DFT results

Calculations on the point defect V(S)[0] (site 5 of 5) in Ti3S5Te (P3m1) (36-atom cell, from the pure elements) with rVV10 yield an energy of formation of 2.86 eV.
With PBEsol, we obtain for the point defect Ta(Se)[0] in TaNb4Se2S2 (C2/m) (27-atom cell, from the pure elements) an energy of formation of 4.00 eV.
With PBEsol, we obtain for FrRbK2Br4 (P2/m) (remark: doubtful) a reciprocal of the direction-averaged inverse hole effective mass of 1.352 m₀.
Calculations on Zn5S2SeTe2 (I-4m2) with PBEsol yield a calculated width of the largest electronic gap close to E_F of 0.978 eV and a calculated HOMO-LUMO gap of 0.978 eV.
With r²SCAN+SOC, we obtain for the (0001) surface plane of Pt-Ag compound PtAg (R-3m) (9.4 Å film) a calculated VBM–CBM gap of 0.00 eV.
Calculations on an isolated sheet of indium telluride (In2Te3) (P1) (1 layer) with HSE06+D3(BJ) yield an ionization potential (IP) of 5.54 eV.
Calculations on the point defect V(Zn)[0] (site 4 of 4) in Zn7Se6Te (Imm2) (28-atom cell, from the pure elements) with PET-OMat-S+D3(BJ) (machine-learned potential) yield an energy of formation of 3.01 eV.
Calculations on the point defect Pt(Ni) in Ir-Ni compound Ir3Ni (P4/mmm) (1 in 8) with HSE12 yield a N(E) within ~0.4 eV of E_F of 0.598 states/eV per atom.
With r²SCAN+rVV10, we obtain for the (110) surface of ScPd2Pb (Fm-3m) (4.7 Å film) (remark: doubtful: it includes the strain energy of another functional's geometry) a surface energy γ of 1.17 J m⁻².
Calculations on Cd2Hg3S2Te3 (R3m) with Stillinger-Weber (force field) yield a cell volume per atom of 29.9 A^3/atom.
With PBEsol+DMFT, we obtain for the (001) surface of KMnF3 (P21/m) (8.8 Å film) (remark: not the ground state) a largest screened d-shell local moment in the paramagnetic phase of 4.913 μ_B and a max. instantaneous d moment of 4.922 μ_B.
Calculations on an isolated sheet of Sn3S4Se2 (R3) (1 layer) with LDA (remark: doubtful) yield an ionization potential (IP) of 6.42 eV.
With r2SCAN, we obtain for the point defect Sr(K) in potassium gold hydride (KAuH3) (I4/mmm) (1 in 8) a calculated width of the largest electronic gap close to E_F of 1.393 eV and a calculated HOMO-LUMO gap of 0.000 eV.
With r2SCAN, we obtain for hafnium zirconium titanium nitride (Hf2ZrTi3N6) (P3m1) an a of 3.052 Å and a lattice parameter c of 15.87 Å.
With r2SCAN, we obtain for the point defect V(Rb)[0] in Rb-Bi compound RbBi2 (Fd-3m) (24-atom cell) (remark: doubtful: the k-mesh, or the interpolation on it, may be too coarse) a N(E) within ~0.4 eV of E_F of 0.276 states/eV per atom.
With HSE06, we obtain for the point defect Ga(Al) in Rh-Cu-Al compound Rh3CuAl2 (P4/mmm) (1 in 8) a substitution energy E_sub of 0.80 eV.
Calculations on the point defect V(Au)[0] (site 2 of 5) in Au-Ag-In-Sn compound Au7AgIn6Sn2 (Pmm2) (32-atom cell) with PBEsol yield a N(E) within ~0.4 eV of E_F of 0.336 states/eV per atom.
With r2SCAN, we obtain for the point defect Y(Ca) in calcium lanthanum silver fluoride (Ca2LaAgF8) (I4/mmm) (1 in 4) an a of 5.575 Å, a lattice parameter c of 11.56 Å, an average distance from the dopant site to its 8 nearest neighbors of 2.293 Å and a volume change per atom of 2.373 %.
Calculations on the (010) surface plane of strontium tantalum fluoride (SrTaF7) (P21/m) (14.4 Å film) with MS-PBEl yield a calculated VBM–CBM gap of 5.66 eV.
With HSE06, we obtain for the (100) surface plane of Ag-Al compound Ag7Al3 (P-1) (7.8 Å film) (remark: doubtful) an electron work function of 4.25 eV.
Calculations on the (110) surface plane of La-Ru-Au compound La4RuAu (C2/c) (13.9 Å film) with SG4 (remark: doubtful: it includes the strain energy of another functional's geometry) yield a surface energy γ of 0.74 J m⁻².
With GW (G0W0@r²SCAN), we obtain for the point defect Se(Ge) in monoclinic In2Ge2O7 (1 in 8) a calculated width of the largest electronic gap close to E_F of 2.583 eV and a calculated HOMO-LUMO gap of 2.583 eV. Experiment gives undoped In2Ge2O7 (C2/m) a band gap of 4.43 eV.
Calculations on the point defect V(Zn)[0] (site 3 of 8) in ordered ZnS0.125Se0.875 (P3m1) (48-atom cell, from the pure elements) with HSE06 (remark: doubtful: it includes the strain energy of another functional's geometry) yield an energy of formation of 4.38 eV.
Calculations on the point defect Cl(S) in scandium zinc sulfide (Sc4ZnS2) (P21/m) (1 in 8) with r²SCAN+D3(BJ)-ATM (remark: doubtful: it includes the strain energy of another functional's geometry) yield a substitution energy E_sub of 1.47 eV.